DFT results

formula	space group	case	functional	remark	result
C54 titanium disilicide	-	(001) face, 6.4 Å film	GGA-PBE	-	density of states within about 0.2 eV of the Fermi level 0.881 states/eV per atom
Fe3Ni2	-	film with its surfaces parallel to the (001) planes, about 13 Å thick ({100} on the underlying tetragonal axes)	r²SCAN+rVV10	-	density of states within about 0.2 eV of the Fermi level 0.748 states/eV per atom; spin polarisation near the Fermi level -59.31 %; largest spin moment on one atom 2.881 μB
Mg2Y Laves phase	-	(10-10) face, 5.2 Å film	GGA-PBE	-	density of states within about 0.2 eV of the Fermi level 1.226 states/eV per atom
monoclinic ordered Si0.75Ge0.25	Cc	-	GGA-PBEsol	-	density of states within about 0.2 eV of the Fermi level 0.125 states/eV per atom
orthorhombic Hf2TiCN2	Imm2	(010) face, 4.5 Å film	r²SCAN	-	density of states within about 0.2 eV of the Fermi level 0.457 states/eV per atom
MgPt2Al	-	film with its surfaces parallel to the (001) planes, about 10 Å thick (on the ordered crystal's own axes), with Zn for the outermost Mg	optB88-vdW	doubtful	density of states within about 0.2 eV of the Fermi level 0.417 states/eV per atom
B2 AlPd	-	(110) face, 8.6 Å film	GGA-PBEsol	-	density of states within about 0.2 eV of the Fermi level 0.387 states/eV per atom
RuIrGeSi	P4mm	(110) surface, 10.3 Å film	r²SCAN	-	density of states within about 0.2 eV of the Fermi level 0.454 states/eV per atom
Ca2Ag7	Cmcm	(001) surface, 7.1 Å film	SCAN	-	density of states within about 0.2 eV of the Fermi level 0.283 states/eV per atom
rock-salt scandium monoselenide	-	-	r²SCAN	-	density of states within about 0.2 eV of the Fermi level 0.566 states/eV per atom; mean Fermi velocity 6.978 10⁵ m/s
tetragonal AgFeAs	P4/nmm	(001) face, 12.0 Å film	GGA-PBEsol	doubtful	density of states within about 0.2 eV of the Fermi level 0.495 states/eV per atom
zirconium monocarbide (ZrC)	-	film with its surfaces parallel to the (001) planes, about 9 Å thick, with Nb for the outermost Zr	GGA-PBE	-	density of states within about 0.2 eV of the Fermi level 0.210 states/eV per atom
hexagonal hafnium mononitride (HfN)	P6_3/mmc	(10-10) face, 5.4 Å film	GGA-PBEsol	-	density of states within about 0.2 eV of the Fermi level 0.337 states/eV per atom
tetragonal TiNbRu2	P4/mmm	(110) face, 6.5 Å film	GGA-PBE	doubtful	density of states within about 0.2 eV of the Fermi level 0.776 states/eV per atom
rhombohedral WTi3C4	R-3m	(11-20) face, 7.7 Å film	GGA-PBEsol	-	density of states within about 0.2 eV of the Fermi level 0.366 states/eV per atom
tetragonal BaPtSi3	I4mm	(100) face, 8.8 Å film	WC	doubtful	density of states within about 0.2 eV of the Fermi level 0.370 states/eV per atom
orthorhombic indium (In)	Cmce	(001) face, 5.1 Å film	GGA-PBE	doubtful	density of states within about 0.2 eV of the Fermi level 0.530 states/eV per atom
C11b Cr2Al	I4/mmm	-	GGA-PBEsol	-	density of states within about 0.2 eV of the Fermi level 0.860 states/eV per atom; mean Fermi velocity 2.720 10⁵ m/s
tetragonal gallium bismuthide (GaBi)	P4/nmm	(001) face, 9.4 Å film	SCAN	doubtful	density of states within about 0.2 eV of the Fermi level 0.290 states/eV per atom
CoNiGe2	Pmc21	(010) surface, 6.0 Å film	LDA	-	density of states within about 0.2 eV of the Fermi level 0.485 states/eV per atom
PtPdSi	C2/m	(100) surface, 13.1 Å film	r²SCAN	-	density of states within about 0.2 eV of the Fermi level 0.263 states/eV per atom
tetragonal NiCu2	I4/mmm	(001) face, 10.6 Å film	PW91	doubtful	density of states within about 0.2 eV of the Fermi level 0.736 states/eV per atom
NbGa3	I4/mmm	(100) surface, 9.4 Å film	GGA-PBE	-	density of states within about 0.2 eV of the Fermi level 0.472 states/eV per atom
delta-Al3Ni2	P-3m1	-	r²SCAN	-	density of states within about 0.2 eV of the Fermi level 0.243 states/eV per atom
Li4Mg2AuGa	R3m	(11-20) surface, 11.5 Å film	RPBE+D3	doubtful	density of states within about 0.2 eV of the Fermi level 0.380 states/eV per atom
monoclinic PdTiMoSe6	Cm	-	PBE+D3(BJ)	-	density of states within about 0.2 eV of the Fermi level 0.252 states/eV per atom
beta-manganese dioxide	P4_2/mnm	-	GGA-PBEsol	not the ground state; doubtful	density of states within about 0.2 eV of the Fermi level 0.213 states/eV per atom; spin polarisation near the Fermi level 75.55 %
tantalum digermanide (TaGe2)	-	film with its surfaces parallel to the (0001) planes, about 9 Å thick	r²SCAN	-	density of states within about 0.2 eV of the Fermi level 0.627 states/eV per atom
CoNi2	-	film with its surfaces parallel to the (0001) planes, about 12 Å thick ({111} on the underlying cubic axes), with Pt for the outermost Ni	LDA	-	density of states within about 0.2 eV of the Fermi level 1.149 states/eV per atom; spin polarisation near the Fermi level -68.29 %; largest spin moment on one atom 1.752 μB
AgAl3	C2/m	(001) surface, 14.4 Å film	GGA-PBEsol	-	density of states within about 0.2 eV of the Fermi level 0.347 states/eV per atom
Ti5VN6	C2/m	(100) surface, 6.3 Å film	GGA-PBEsol	-	density of states within about 0.2 eV of the Fermi level 0.430 states/eV per atom
hexagonal Mg5In	P-62m	(10-10) face, 14.4 Å film	revPBE	doubtful	density of states within about 0.2 eV of the Fermi level 0.477 states/eV per atom